First-principles data

SrMgGe2O6 (C2/c) by DFT (r2SCAN) → G 58.4 GPa, elastic modulus 148 GPa, Poisson's coefficient ν 0.27, density ρ 4.68 g/cc, bulk modulus 106 GPa, universal anisotropy 0.09
Sr3Ca2(PO4)3F (P1) by DFT (r2SCAN) → G 45.0 GPa, elastic modulus 115 GPa, Poisson's coefficient ν 0.27, density ρ 3.80 g/cc, bulk modulus 83.9 GPa, universal anisotropy 0.06
Ba2NbO3N (Cmcm) by DFT (r2SCAN) → G 56.3 GPa, elastic modulus 145 GPa, Poisson's coefficient ν 0.29, density ρ 6.23 g/cc, bulk modulus 113 GPa, universal anisotropy 0.45
ZnInGaTe4 (I-4) by r²SCAN+rVV10 → G 19.2 GPa, elastic modulus 48.3 GPa, Poisson's coefficient ν 0.26, density ρ 5.64 g/cc, bulk modulus 33.6 GPa, universal anisotropy 0.89
AgGaGeS4 (I-4) by DFT (r2SCAN) → G 18.8 GPa, elastic modulus 48.8 GPa, Poisson's coefficient ν 0.30, density ρ 3.95 g/cc, bulk modulus 39.9 GPa, universal anisotropy 1.2; vs observed: AgGaGeS4 (orthorhombic, Fdd2): density 3.9726 g/cm³ (X-ray density)
NaSr3SbO6 (R-3c) by DFT (r2SCAN) → G 57.5 GPa, elastic modulus 144 GPa, Poisson's coefficient ν 0.26, density ρ 5.23 g/cc, bulk modulus 98.9 GPa, universal anisotropy 0.07
ScWMo (Imma) by DFT (r2SCAN) → G 61.4 GPa, elastic modulus 165 GPa, Poisson's coefficient ν 0.35, density ρ 9.85 g/cc, bulk modulus 179 GPa, universal anisotropy 0.12
AgCrTeF2 (P4/mmm) by DFT (r2SCAN) → G 35.6 GPa, elastic modulus 91.8 GPa, Poisson's coefficient ν 0.29, density ρ 6.00 g/cc, bulk modulus 60.7 GPa, universal anisotropy 3.6